First-principles data

Formula, Space group, Functional, Remark, Energy of mixing from ScTiFe4 and ScTiRe4 in the F-43m structure [meV/atom]
ScTiFe2Re2, Imm2, DFT (r2SCAN), doubtful: the cell and its end members may not have kept one structure, 45.83